Simulation summary

crystal, symmetry, case, theory, result
trigonal Al3CuZr3Si2, "P31m, No. 157", -, HSE06, density of states within about 0.4 eV of the Fermi level 0.268 states/eV per atom
rhombohedral RuSr3O6, "R-3, No. 148", "V_O (q = 0) defect (site 2 of 2), simulation box of 40 atoms", r²SCAN, density of states within about 0.4 eV of the Fermi level 0.332 states/eV per atom; spin polarisation near the Fermi level 98.05 %; net spin moment of the cell 10 μB; largest spin moment on one atom 1.533 μB